Calculated properties

ordered Zr$_{0.75}$Ti$_{0.25}$As (P3m1, trigonal) by LDA+SOC (remark: doubtful: it includes the strain energy of another functional's geometry) → ΔH$_{f}$ -1.17 eV/atom
ZnBeTe$_{2}$ (Pm, monoclinic), Pm-type order, 58% pairs of dissimilar atoms by MACE-MPA-0 (machine-learned potential) → ΔH$_{f}$ -0.43 eV/atom
Mg$_{2}$SbN$_{3}$ (C2/c, monoclinic) by PBEsol → ΔH$_{f}$ -0.44 eV/atom
PbGe$_{3}$O$_{8}$ (C2/m, monoclinic) by WC (remark: doubtful: it includes the strain energy of another functional's geometry) → ΔH$_{f}$ -1.46 eV/atom
Ru2PtAgAl6 (Amm2) by r2SCAN+rVV10 → ΔH$_{f}$ -0.62 eV/atom
delafossite CuYO$_{2}$ (R$\bar{3}$m, rhombohedral) by HSE06 → ΔH$_{f}$ -2.54 eV/atom
ordered Cd$_{0.2}$Hg$_{0.8}$Se$_{0.2}$Te$_{0.8}$ (Imm2, orthorhombic) by r²SCAN → ΔH$_{f}$ -0.27 eV/atom
Al$_{3}$Ni$_{2}$U (P6/mmm, hexagonal) by HSE06 (remark: not the ground state; doubtful) → ΔH$_{f}$ -0.63 eV/atom
ordered Cs$_{2}$AgP$_{0.5}$As$_{0.5}$ (Amm2, orthorhombic) by HSE06 → ΔH$_{f}$ -0.37 eV/atom
ordered Mg$_{0.2}$Hg$_{0.8}$S$_{0.2}$Te$_{0.8}$ (I$\bar{4}$m2, tetragonal) by PBEsol → ΔH$_{f}$ -0.26 eV/atom
OsBaF$_{6}$ (R$\bar{3}$m, rhombohedral) by AM05 (remark: doubtful: it includes the strain energy of another functional's geometry) → ΔH$_{f}$ -2.59 eV/atom
Al4As3Sb (I-42m) by vdW-DF3-opt2 → ΔH$_{f}$ -0.40 eV/atom
AlGa$_{2}$As$_{2}$Sb (P3m1, trigonal) by PBEsol → ΔH$_{f}$ -0.23 eV/atom
CaZn2O3 (P3m1) by MACE-MPA-0+D3(BJ) (machine-learned potential) → ΔH$_{f}$ -1.97 eV/atom
ScTlO$_{2}$ (Ima2, orthorhombic) by MACE-MPA-0 (machine-learned potential) → ΔH$_{f}$ -2.45 eV/atom
GaNiPdTi (F$\bar{4}$3m, cubic) by HSE06 (remark: doubtful: it includes the strain energy of another functional's geometry) → ΔH$_{f}$ -0.65 eV/atom